DFT results

the aqueous equilibrium [InF(H2O)5]²⁺ + F⁻ ⇌ [InF2(H2O)4]⁺ + H2O / PBE0-D3(BJ)/SMD//B3LYP-D4 with 12 explicit outer waters (remark: the same calculation in ωB97M-V/SMD missed its lab check; the method's mean absolute error on like measurements is 2.2 log units) / log K for binding at 25 °C: 4.1
amorphous InZnO_x (In/Zn = 1/1), O atom (bonded to 4 In; 2.81 Å from the defect) at interstitial H (charge +1; as a hydroxyl; nearest metals In at 2.6 Å, Zn at 2.6 Å, In at 2.7 Å, In at 2.9 Å and In at 3.0 Å) / r²SCAN (remark: not checked against measurements; a learned potential made the glass; includes a lasting rearrangement of the glass; without the cell's charged background, about 0.2 eV higher per unit of positive charge; with the core hole its sign may differ) / O 1s BE shift (initial state only) vs. mean O BE of the defect-free film: -0.31 eV / O 1s BE shift (initial state only, same atom, defective minus pristine): -0.06 eV
gaseous Ga(NEtMe) / ωB97M-V//PBE0-D3(BJ) / spin multiplicity of the lowest-energy spin state: 1
dissociative electron attachment to gas-phase Zr(NH₂) giving NH₂⁻ and Zr / ωB97M-V//ωB97X-D3(BJ) (remark: not checked against measurements; a ground state's spin is unsure; an atom's spin-orbit lowering may be too small) / thermochemical threshold at 0 K: 3.29 eV